Computed values

DFT-r2SCAN run on CaMg2Au8 (C2/m) finished: heat of formation = -0.47 eV atom⁻¹
r2SCAN+U run on europium cobalt arsenide EuCo₂As₂ (#139) finished: mean atomic spin moment of europium including its induced spin density = 7.1 Bohr magnetons, mean atomic spin moment of cobalt including its induced spin density = 0.86 Bohr magnetons
r2SCAN+rVV10 run on rubidium silver barium bromide RbAgBaBr₄ (#11) finished: mean atomic volume = 34.2 Å^3/atom
r2SCAN+rVV10 run on Ho₃NTe₃ (#14) finished: electron effective mass mn* (density of states) = 1.5 mₑ, 300 K effective density of conduction-band states NC = 4.7e+19 cm⁻³, energy difference between the first and second conduction bands = 0.05 eV, effective mass of holes = 0.44 mₑ, DOS effective mass m*_DOS (holes) = 0.51 mₑ, effective density of states at the valence band edge at 300 K = 9.2e+18 cm⁻³
DFT-r2SCAN run on palladium tin antimonide Pd₃SnSb (#8), 119Sn Mössbauer effect finished: isomer shift at Sn nuclei (CaSnO₃ or SnO₂ standard) = 1.84 mm/s, Sn Mössbauer ΔEQ = -2.45 mm/s, principal component of the electric field gradient at the tin site = 29.4 ×10²¹ V/m², Sn-site field-gradient asymmetry parameter = 0.15
DFT-r2SCAN run on Na2CS3 (C2/c) finished: number of electrons in occupied 2p states per C atom = 3.1, number of electrons in occupied 3p states per S atom = 4.6, VBM-referenced center of mass of the occupied S 3p partial DOS = -2.46 eV
DFT-r2SCAN run on intermetallic Sc₆RhIn₂ (#189) finished: logarithmic derivative of the magnetic moment with respect to volume = -0.21, bulk modulus of elasticity = 73.3 GPa
r2SCAN+rVV10 run on La3YSe6 (P21/c) finished: principal component of the electric field gradient at the yttrium site = -3.37 ×10²¹ V/m², Y-site field-gradient asymmetry parameter = 0.26
DFT-r2SCAN run on rubidium gallium oxide RbGaO₂ (#61) finished: mean net atomic charge of Rb from Bader analysis = 0.84 e, mean net atomic charge of Ga from Bader analysis = 1.92 e, mean net atomic charge of O from Bader analysis = -1.38 e
DFT-HSE06 run on C11H11NO5Zn (P21) finished: calculated smallest direct gap = 5.12 eV, calculated fundamental gap including spin–orbit effects = 5.07 eV
DFT-r2SCAN run on ordered Sr₁.₅Ca₃.₅Pt₂ (#12) finished: average Bader volume per Sr atom = 24.2 Å3, average Bader volume per Ca atom = 20.5 Å3, average Bader volume per Pt atom = 51.5 Å3
DFT-r2SCAN run on intermetallic YAu₂Zn₄ (#136) finished: width of the hyperbolic region = 0.00 eV, mean imaginary part of the interband dielectric function from 800 to 2500 nm = 49
DFT-r2SCAN run on sodium strontium tantalum phosphide Na₅SrTaP₄ (#9) finished: energy above the convex hull = 0.0 meV per atom, cohesive energy = 3.39 eV atom⁻¹, mass per unit volume = 3.06 g/cm^3, formation enthalpy with spin-orbit coupling = -0.779 eV atom⁻¹
DFT-HSE06 run on strontium magnesium cobalt fluoride SrMgCo₂F₈ (#10) finished: calculated energy band gap = 5.19 eV
DFT-r2SCAN run on Zr2V3Ni (R-3m) finished: mean net atomic charge of Zr from Bader analysis = 1.17 e, mean net atomic charge of V from Bader analysis = -0.22 e, mean net atomic charge of Ni from Bader analysis = -1.66 e
DFT-r2SCAN run on PtInGa2 (Cmcm) finished: number of electrons in occupied 4s states per Ga atom = 1.1, centre of gravity of the occupied Ga 4s states with respect to the Fermi energy = -6.47 eV, number of electrons in occupied 4p states per Ga atom = 2.1, centre of gravity of the occupied Ga 4p states with respect to the Fermi energy = -4.03 eV
DFT-r2SCAN run on rubidium potassium zirconium fluoride RbK₂ZrF₇ (#8) finished: energy separation between the two highest valence bands = 0.00 eV
DFT-r2SCAN run on intermetallic FeCo (#99) finished: first-neighbor distance r(Fe–Co) = 2.43 angstrom
DFT-r2SCAN run on La2Ni4SnGe3 (P-4m2) finished: heat of formation = -0.66 eV atom⁻¹
DFT-HSE06 run on cadmium protactinium chloride CdPaCl₆ (#148) finished: calculated energy band gap = 2.99 eV
DFT-r2SCAN run on intermetallic La₄RuSn₂ (#12) finished: reflectivity (450 nm) = 53 %, reflectivity (550 nm) = 49 %, reflectivity (633 nm) = 50 %, reflectivity (650 nm) = 51 %
DFT-r2SCAN run on sodium yttrium ruthenium oxide NaY₂RuO₆ (#14) finished: magnetization M = 0.00 μB per atom
r2SCAN+rVV10 run on rubidium palladium selenide Rb₂Pd₃Se₄ (#69) finished: electron effective mass mn* (density of states) = 1.4 mₑ, 300 K effective density of conduction-band states NC = 4.4e+19 cm⁻³, energy difference between the first and second conduction bands = 0.51 eV, effective mass of holes = 1.5 mₑ, DOS effective mass m*_DOS (holes) = 2.5 mₑ, effective density of states at the valence band edge at 300 K = 9.9e+19 cm⁻³
DFT-r2SCAN run on InCrSeF₂ (#123) finished: number of electrons in occupied 4p states per Se atom = 4.5, centre of gravity of the occupied Se 4p states with respect to the Fermi energy = -4.07 eV, number of electrons in occupied 2p states per F atom = 5.6, centre of gravity of the occupied F 2p states with respect to the Fermi energy = -6.69 eV
DFT-r2SCAN run on rubidium gold mercury oxide Rb₈Au₂HgO (#2) finished: mean atomic volume = 46.8 Å^3/atom
DFT-r2SCAN run on strontium copper silver germanide Sr₂Cu₄AgGe₃ (#115) finished: heat of formation = -0.31 eV atom⁻¹
r2SCAN+rVV10 run on yttrium copper tin telluride YCuSnTe₃ (#11), 119Sn Mössbauer effect finished: isomer shift at Sn nuclei (CaSnO₃ or SnO₂ standard) = 3.76 mm/s, Sn Mössbauer ΔEQ = 0.40 mm/s, principal component of the electric field gradient at the tin site = -4.31 ×10²¹ V/m², Sn-site field-gradient asymmetry parameter = 0.82
DFT-r2SCAN run on intermetallic Ba₂In₃Sn₄ (#64) finished: DOS(EF) (with SOC) = 0.41 per eV per atom
DFT-r2SCAN run on Zr₄CON₂ (#10) finished: mean net atomic charge of Zr from Bader analysis = 1.93 e, mean net atomic charge of C from Bader analysis = -2.23 e, mean net atomic charge of O from Bader analysis = -1.52 e, mean net atomic charge of N from Bader analysis = -1.98 e
r2SCAN+rVV10 run on Na2PrSmSe4 (P2/m) finished: first-neighbor distance r(Sm–Se) = 2.93 angstrom, first-neighbor distance r(Pr–Se) = 2.97 angstrom, first-neighbor distance r(Na–Se) = 3.01 angstrom
DFT-r2SCAN run on intermetallic Pt₈Cu₂Al (#12) finished: plasma energy ħω_p = 3.22 eV, Fermi-surface rms average of vF = 2.90 ×10⁵ m/s, product of resistivity and mean free path = 16.2 ×10⁻¹⁶ Ω m², smallest principal plasma frequency = 3.10 eV, maximum plasma frequency = 3.28 eV, product of resistivity and electron mean free path along the most favourable axis = 13.7 ×10⁻¹⁶ Ω m²
DFT-r2SCAN run on intermetallic Pd₆CuGa (#123) (remark: elastically unstable) finished: elastic stiffness constant C11 = 253 GPa, elastic stiffness constant C12 = 118 GPa, elastic stiffness constant C13 = 162 GPa, elastic stiffness constant C33 = 159 GPa, elastic stiffness constant C44 = 62.5 GPa, elastic stiffness constant C66 = -1.9 GPa